Simulation summary

Task: estimate the r2SCAN+rVV10 with HSE06 band edges result for monolayer InSe supported on Ta₂Se (remark: this method failed a lab check: a barrier's change between two contacts, against spectra).
Answer: n-type barrier height 0.0796 eV and p-type barrier height 2.33 eV

Task: estimate the HSE06+SOC result for the InₓAl₁₋ₓAs (x = 0.875)/ZnTe heterojunction on a (110) ZnTe substrate.
Answer: Ev(In₀.₈₇₅Al₀.₁₂₅As) - Ev(ZnTe) 0.0893 eV, theoretical band gap Eg of In₀.₈₇₅Al₀.₁₂₅As 0.455 eV and theoretical band gap Eg of ZnTe 1.99 eV